compound; case; functional; remark; result
SiBr2I_ad → SiBr2_ad + I_ad on the (010) facet of ScSi terminated by both Sc and Si (axis lengths c < a < b); -; optB88-vdW//rev-vdW-DF2; "the same calculation in rev-vdW-DF2 missed its lab check; the saddle is mainly another motion than the bond's breaking; further bonds break past the saddle"; Ea from the adsorbed reactant 0.08 eV
HfH(NH)Cl* → Hf(NH)Cl* + H* on Hf/N-terminated HfN(100); -; RPBE//rev-vdW-DF2; -; Ea from the adsorbed reactant 0.90 eV
reaction Sc(Me-amd)3* → Sc(CH3NC(CH3)NCH2)(Me-amd)2* + H* on Al/Sc-terminated Al3Sc(111) precovered with 15.3 Al per nm²; 2.03 nm² cell, Me-amd: N,N'-dimethylacetamidinate; RPBE//rev-vdW-DF2; "the surface itself rearranges; the layer rearranges into a higher form than its reference, and a lower one may exist"; "Ea from the adsorbed reactant 1.88 eV; apparent activation energy relative to the gas-phase reactant 1.58 eV"
RhCl(PF3)2(a) → RhCl(PF3)(a) + PF3(a) on hydrogen-precovered rhodium (111) at 12.7 H nm⁻²; supercell area of 1.57 nm²; RPBE//rev-vdW-DF2; the barrier may be too high, as the path starts above the reactants' lowest state; "Ea from the adsorbed reactant 0.87 eV; apparent activation energy relative to the gas-phase reactant -0.30 eV; ΔETS relative to the clean surface (gas-phase reference for both) 1.10 eV"
SiCl4* → SiCl3* + Cl* step on PtSi(011) with Si termination, axes b < a < c, and 17.7 Pt per nm² preadsorbed; supercell area of 1.58 nm²; optB88-vdW//rev-vdW-DF2; "the same calculation in rev-vdW-DF2 missed its lab check on clean surfaces' barriers; the saddle is mainly another motion than the bond's breaking"; "Ea from the adsorbed reactant 0.26 eV; apparent activation energy relative to the gas-phase reactant -0.48 eV"
the reaction RuO3* → RuO2* + O* on Ru(0001) precovered with 15.7 Si per nm²; 1.02 nm² cell; RPBE//rev-vdW-DF2; "the surface itself rearranges; an adsorbed state may be short-lived; the barrier may be far too high, as the path may not begin at the reactant's lowest pose; the layer is metastable; only an estimate, as no saddle converged"; Ea from the adsorbed reactant 0.11 eV
reaction Mo((CH3)3CN)2(N(CH3)2)2* → Mo(CH3C(CH2)(CH3)N)((CH3)3CN)(N(CH3)2)2* + H* on Si-terminated tetragonal MoSi2(112) precovered with 1.8 (CH3)3CN per nm²; supercell area of 1.65 nm²; RPBE//rev-vdW-DF2; "the surface itself rearranges; the reactant is unbound in this method, so this means little"; Ea from the adsorbed reactant 2.13 eV
formation of AlH2* and N(CH3)2* from AlH2(N(CH3)2)* on the NiAl(100) surface terminated by Al atoms; -; rev-vdW-DF2; this method missed its lab check; "Ea from the adsorbed reactant 0.88 eV; apparent activation energy relative to the gas-phase reactant -2.21 eV"